First-principles data

clean Si(001)-(2×1) surface, band of the Ge-H stretch of GeH bonded to three Si (one mode per cell) at the reacting site after the step SiH3CH3(g) → SiH2CH3* + H* (at neighbouring atoms of two dimers in one row (bare Ge and bare Ge)), 2.4 nm² cell; PBEsol (remark: the product may have lower forms); average interatomic distance in the bonds that stretch: 1.552 Å
α-cristobalite SiO2(101) with 4.9 single silanols per nm², band of the Si-O stretch of O bonded to Hf and Si (mixed with the Hf-O stretch of O bonded to Hf and Si; one mode per cell) at the reacting site before the step O-HfCl3* + NH3 → O-HfCl2(NH2)* + HCl (earlier: HfCl4 binds at O-H and loses Cl as HCl), 1.6 nm² cell; rev-vdW-DF2; average interatomic distance in the bonds that stretch: 1.631 Å
β-Si3N4(0001) with 6.0 NH2 and 6.0 NH per nm², band of the Si-N stretch of NH bonded to Hf and Si (mixed with the motion of the slab's own bonds; one mode per cell) at the reacting site after the step N-H* + HfCp(NMe2)3 → N-Hf(C5H5)(NMe2)2* + HNMe2, 1.5 nm² cell; r2SCAN+rVV10 (remark: the product may have lower forms); average interatomic distance in the bonds that stretch: 1.729 Å; Cartesian interatomic force constant along the bond: 17.1 eV/Å²; share of the assigned vibration in the band: 47 %